DFT results

| compound | space group | case | method | result |
|---|---|---|---|---|
| Al1 As3 In2 | P3m1 | - | DFT-HSE06 | calculated bandgap 1.0 eV |
| Cs2 K2 Mg4 P3 Sb1 | I4mm | same cell size and shape as Cs2K2Mg4SbAs3 | r²SCANh | calculated min. direct gap 2.021 eV |